Calculated properties

gaseous WOCl4(NHMe2), name: tetrachloro(dimethylamine)oxotungsten by ωB97M-V//ωB97X-D3(BJ) → Cl 3p character of the vertically ionized orbital 100 %, r.m.s. radius of the orbital that loses an electron on vertical ionisation 2.4 angstrom
gaseous AlH(SMe), name: hydrido(methanethiolato)aluminium by binary-encounter-Bethe (BEB) theory on Hartree-Fock orbitals with an ωB97M-V threshold (remark: not checked against measurements) → total EI cross section (8 eV) 0.0918 Å², total EI cross section (10 eV) 0.581 Å², total EI cross section (12 eV) 1.47 Å², total EI cross section (15 eV) 3.05 Å², total EI cross section (20 eV) 5.64 Å², total EI cross section (30 eV) 8.73 Å²
wurtzite AlN(0001) thin-film capacitor with its top and bottom Mo(110) electrodes shorted together, 8 cation planes thick, bcc Mo strained to fit the film, abrupt single-domain model, polarized from bottom to top, with one N moved from the film's outermost layer into the electrode at the bottom interface, one per 42 Å², neutral cell, planes counted from the interface that the polarization points away from by r2SCAN+rVV10 (remark: not checked against measurements) → out-of-plane component of the cation–anion relative polar displacement for cation layer 8 0.64 angstrom
(Li, Sc)-codoped w-ZnO with Li on 4.17% and Sc on 4.17% of cation sites, zero pressure, one Zn44Li2Sc2O48 SQS by r2SCAN+rVV10 → effective coordination number of O 4.0, d_mean(O), bond length 1.968 angstrom